Calculated properties

Crystal	Symmetry	Functional	Remark	Energy of mixing from YSc2AlN4 and YGa2AlN4 in the P2/m structure [meV/atom]
AlGaScYN<sub>4</sub>	P2/m, no. 10	HSE03	doubtful: it includes the strain energy of another functional's geometry	54.14